When H2 adsorbed on Ru(0001) precovered with 2.0 tmm per nm² (1.02 nm² cell, tmm: trimethylenemethane) is calculated with optB88-vdW//rev-vdW-DF2 (remark: the same calculation in rev-vdW-DF2 missed its lab check on clean surfaces; it may split as it lands), the change in adsorption energy from the clean surface (positive if weaker) is 0.09 eV.
We ran optB88-vdW//rev-vdW-DF2 on cyclo[C(CH2)CHCHCHCHCH] adsorbed on Mo(110) precovered with 9.1 O per nm² (simulation cell of 1.75 nm² in the surface plane) (remark: the same calculation in rev-vdW-DF2 missed its lab check on clean surfaces; the clean surface's cell may differ in width) and found that its change in adsorption energy from the clean surface (positive if weaker) is 1.31 eV.
When adsorbed CH3C(O)CHC(CH2)O on Rh(111) with preadsorbed I at 2.5 atoms/nm² (simulation cell of 1.57 nm² in the surface plane) is calculated with RPBE//rev-vdW-DF2 (remark: the same calculation in rev-vdW-DF2 missed its lab check on clean surfaces; the clean surface's cell may differ in width), the change in adsorption energy from the clean surface (positive if weaker) is 0.22 eV.
When the Al(C2H5)3 adsorbate on the Al termination of θ-CuAl2(001) with an existing adlayer of 4.1 C2H5 per nm² (simulation cell of 1.46 nm² in the surface plane) is calculated with optB88-vdW//rev-vdW-DF2 (remark: the same calculation in rev-vdW-DF2 missed its lab check on clean surfaces; the surface itself rearranges; it binds differently on the clean surface), the change in adsorption energy from the clean surface (positive if weaker) is 0.43 eV.
We ran RPBE//rev-vdW-DF2 on atomic H adsorbed on Al/Ni-terminated NiAl(110) precovered with 3.7 (Cp) per nm² (1.64 nm² cell) (remark: the same calculation in rev-vdW-DF2 missed its lab check on clean surfaces; the clean surface's cell may differ in width) and found that its change in adsorption energy from the clean surface (positive if weaker) is 0.04 eV.
When COOH/Ir(111) (methylcyclopentadienyl precoverage 1.9 nm⁻²) (simulation cell of 1.61 nm² in the surface plane) is calculated with RPBE//rev-vdW-DF2 (remark: the same calculation in rev-vdW-DF2 missed its lab check on clean surfaces; the clean surface's cell may differ in width), the change in adsorption energy from the clean surface (positive if weaker) is 0.21 eV.
We ran rev-vdW-DF2 on SiH3SiH2 adsorbed on the Si-terminated (111) face of CoSi2 after preadsorption of 3.6 CO species per nm² (simulation cell of 1.12 nm² in the surface plane) (remark: this method missed its lab check on clean surfaces; a bond is so stretched that an adsorbate may be little more than its pieces) and found that its change in adsorption energy from the clean surface (positive if weaker) is 0.65 eV.